DFT results

With PBEsol (partly with r2SCAN force constants) + T-matrix and Boltzmann transport, we obtain for S on O's site in ZnInGaO4 (R3m) (ordered model, (1 Ga + 3 Zn)-coordinated O site, neutral, 1e20 defects/cm³, 300 K, relaxation-time approximation) (remark: the same calculation in r2SCAN missed its lab check; the real, disordered material conducts heat much less well) a 50% accumulation frequency of the lattice thermal conductivity of 1.4 THz and a cutoff phonon mean free path for 50% accumulation of κ_lat of 250 nm. With one-shot HSE06 on r2SCAN+rVV10 orbitals and geometries, we obtain for a freestanding (001)-oriented film of θ-phase Al2O3 (C2/m, 6 cation layers thick) (indexed with a = 11.8 Å, b = 2.9 Å, c = 5.6 Å, (2×1) slab, each surface with 5 adsorbed H2O per 34 Å²) (remark: not checked against measurements; some molecules are loosely bound and turn easily; sensitive to the arrangement of H) an ionization potential change ΔI compared with the bare slab (bulk valence band top to vacuum level, both faces averaged) of -1.73 eV. Calculations on a vacancy of Al in wurtzite AlN (P63mc) (net spin 2 μB at charge +1 and 3 μB at charge 0) with DD-r2SCAN (remark: may be a broken-symmetry spin state; such values missed their lab check) yield a vertical emission energy for radiative electron capture at charge state +1 of 4.48 eV, a vertical optical ionization energy, electron to the conduction band, initial charge state 0 of 5.63 eV, a vertical emission energy for recombination of a valence band hole with the defect in charge state 0 of 1.02 eV and a vertical photoionisation energy for hole release from charge state +1 of 2.16 eV. Calculations on an H atom (neighbours Zn at 1.80 Å (which has 3 O), In at 1.80 Å (3 O); nearest O at 2.85 and 2.96 Å) at an O vacancy holding two H (charge +2; as one H on metal and a hydroxyl; the missing O was bonded to 1 In, 1 Ga and 2 Zn; nearest metals In at 2.0 Å, Zn at 2.2 Å, Zn at 2.4 Å, Ga at 2.6 Å and Zn at 3.5 Å) in non-crystalline In–Ga–Zn oxide with [In]:[Ga]:[Zn] = 1:1:2 with LAK on r2SCAN geometries (remark: such values missed their lab check, which had only other elements; a learned potential made the glass; includes a lasting rearrangement of the glass) yield a ²H quadrupolar coupling constant (C_Q) of 0.055 MHz and an asymmetry parameter of the nuclear quadrupole interaction of 0.48. With r2SCAN+rVV10, we obtain for a free-standing (101) film of 10 cation layers cut from rutile (P42/mnm) TiO2 (bare) (remark: this method missed its lab check) a cation layer 1–2 spacing change vs. bulk (layer 1 at surface, avg. of both sides) of -5.2 %, a cation layer 2–3 spacing change vs. bulk (layer 1 at surface, avg. of both sides) of 3.0 %, a cation layer 3–4 spacing change vs. bulk (layer 1 at surface, avg. of both sides) of -1.7 %, a cation layer 4–5 spacing change vs. bulk (layer 1 at surface, avg. of both sides) of 1.2 % and a cation layer 5–6 spacing change vs. bulk (layer 1 at surface, avg. of both sides) of -1.0 %. With DD-RSH-CAM, we obtain for Ce on Ga's site in beta-Ga2O3 (C2/m) (on the 4i site with 6 O neighbours at a mean 2.00 Å) (remark: not checked against measurements) a zero-phonon transition energy for hole capture by the q = 0 defect of 4.37 eV, a Franck–Condon shift for hole capture at charge 0 of 1.28 eV, a mean phonon energy of the q → q + 1 hole-capture transition with q = 0 of 74 meV, a lower bound on the HR factor for hole capture at charge 0 of 17.2, a classical barrier for nonradiative hole capture in charge state 0 of 1.86 eV and a peak emission energy Eem for hole capture at charge 0 (if radiative) of 3.09 eV. With r2SCAN with HSE06 band edges + a polaron self-interaction correction, we obtain for the point defect Cd_Si in alpha-quartz silicon(IV) oxide (P3221, No. 154) (remark: an unsure finite-size correction; such peaks were too low in GaN) an emission peak energy for radiative electron capture in charge state -1 of 1.97 eV. Calculations on the point defect W_i in baddeleyite-type hafnium(IV) oxide (charge -3, spin 1/2, about C1 symmetry, nucleus: Hf with 7 O at 2.06 to 2.35 Å and 1 W at 2.73 Å, 2.73 Å from the atom with the most spin) with DFT-HSE06 (remark: hardly checked against measurements for such a metal; this charge is never the stable one; the isotropic part lacks core polarization) yield a smallest-magnitude principal value of the ¹⁷⁷Hf hyperfine tensor of 22.3 MHz, an intermediate-magnitude principal value of the ¹⁷⁷Hf hyperfine tensor of 22.6 MHz and a largest-magnitude principal value of the ¹⁷⁷Hf hyperfine tensor of 28.7 MHz. With rev-vdW-DF2, we obtain for the reaction cyclo[C(C(CH)(CH3))CHCHC(CH2)CHCH]* + O* → cyclo[C(C(C)(CH3))CHCHC(CH2)CHCH]* + OH* on Ru(0001) (remark: not checked against measurements) a reaction energy with each species adsorbed separately of 0.38 eV. Calculations on the reaction Rh(acac)(CO)2* + O* → Rh(CO)2* + CH3C(O)2CHC(CH3)O* on Rh(211) (acac: acetylacetonate) with harmonic transition-state theory on optB88-vdW//rev-vdW-DF2 (remark: the same calculation in rev-vdW-DF2 missed its lab check on barriers) yield a log10 of the forward rate constant in site⁻¹ s⁻¹ at 200 °C and unit coverages of -9.5, a log10 of the forward rate constant in site⁻¹ s⁻¹ at 300 °C and unit coverages of -5.9, a log10 of the forward rate constant in site⁻¹ s⁻¹ at 400 °C and unit coverages of -3.3 and a log10 of the site-normalized backward rate constant in s⁻¹ at unit coverages, 300 °C of 2.2. With r2SCAN+rVV10, we obtain for a 3-atom Pt cluster on TiN(111), with a full layer of O in the places of the next N (lowest form found, unreacted with the surface) (remark: this method missed its lab check; a much lower form may have been missed; rests on an intact structure that is metastable against reacting with the surface; an idealized termination) a −E_form per atom of the adsorbed cluster, relative to isolated adatoms (positive = stable) of 1.59 eV, a detachment energy of one atom to an isolated adatom of 3.14 eV, a per-atom energy with the bulk metal as zero of 2.73 eV and a per-atom atomisation energy of the adsorbed cluster into gas-phase atoms, leaving the clean slab of 3.38 eV. Calculations on (Al, H) co-doped rutile TiO2 (1 Ti-site Al and 1 interstitial H in 8 f.u.) (most stable structure found, P1 symmetry, monodomain (101) film epitaxially constrained to RuO2, axes referred to ideal rutile, evaluated at fixed strain and 0 K) with DFT (LDA) (remark: the same calculation in r2SCAN+rVV10 missed its lab check; for one orientation of the dopants; undoped rutile TiO2 comes out much too soft) yield an isotropic average of the static dielectric tensor of 98.2, a static relative permittivity along the film normal of 115, an εa(0) of 112, a static dielectric tensor component εbb of 72.8 and a static dielectric constant along c of 110.